Simulation summary

W2N (Pmmn) by PBEsol -> density of states within about 0.4 eV of the Fermi level 0.356 states/eV per atom, highest zone-centre vibration of the computed cell 585.6 cm⁻¹
K2AgSb (Cmcm), -2.25% [100] uniaxial strain by PBEsol -> calculated band gap 1.07 eV